r2SCAN meta-GGA gives LaIr2P (space group Cmcm) a minimum Ir–P interatomic distance of 2.32 Å and a minimum La–Ir interatomic distance of 3.02 Å.